compound, system, functional, remark, Gibbs free energy barrier at 25 °C (largest rise from the reactants or any preceding minimum) [kJ/mol], decadic logarithm of the Eyring–Polanyi rate per bond in s⁻¹ at 25 °C with etchant at 1 mol dm⁻³
aqueous cleavage of the Si-Sb bond of SiH2(OH)-SbH2 (a cluster model of antimony-doped silicon) by HF, "3 further explicit waters, etchant at 1 mol/L, associative path", ωB97M-V/C-PCM//B3LYP-D4, this method missed its lab check, 61.4, 2.0
OH⁻ attack on an AlF₂(H₂O)-OAl(OH)₂(H₂O) cluster representing Al₂O₃ with Al–O bond rupture in aqueous medium, "3 further explicit waters, etchant at 1 mol/L, hydrolysis", LC-ωPBE-D3(BJ)/SMD//B3LYP-D4, "this method missed its lab check; the metal has fewer neighbors than in many solids, so may react far more easily than its film; the metal may hold too few waters; ωB97M-V's barriers on metals are below measured ones; forms with a further bridge, which can be much lower, were left out", 18.6, 9.5